Calculated properties

In2Te (Cmcm), (100) surface, 8.7 Å film
functional: DFT-LDA
remark: doubtful: it includes the strain energy of another functional's geometry
surface energy: 0.42 J/m²

(100)-oriented Be1 Hg3 Te4 surface (#121), 9.4 Å thick
functional: hybrid DFT (HSE06)
mean distance to the nearest neighbour: 2.549 Å
distance between the film's outermost nuclei: 9.981 Å
shortest distance between two atoms: 2.388 Å

(101̄0)-oriented Au1 Pt2 Sn6 surface (#162), 11.5 Å thick
functional: DFT (PBEsol)
surface energy: 0.99 J/m²

(001)-oriented F6 Mo1 Na1 surface (#225), 4.2 Å thick
functional: DFT (PBEsol)
electron affinity: 5.13 eV